With r²SCAN, we obtain for Zn on Y's site in cubic Y2O3 (Ia-3) (on the Y site with 6 O neighbours at a mean 2.28 Å, net spin 1 μB at charge 0 and 0 μB at charge -1) (remark: the same atoms are lower as another defect; such energies were too low in their lab check) an E_em^vert (e⁻ capture, initial q = 0) of 3.33 eV.
Calculations on the polar Pca2₁ phase of Hf0.5Zr0.5O2 with 12.5 cat.% Gd and compensating vacancies on 3.12% of O sites (uniform cation-plane-crossing switching path through Pbcm (oxygen crosses), (111) film, ε_biax = +2%, one quasirandom Hf14Zr14Gd4O62 cell) with r2SCAN+rVV10 (remark: the polar phase is strongly distorted; 4f levels left out) yield a cell volume per cation at the saddle point of 34.65 Å^3 and a computed band-gap energy (at the transition state) of 3.74 eV.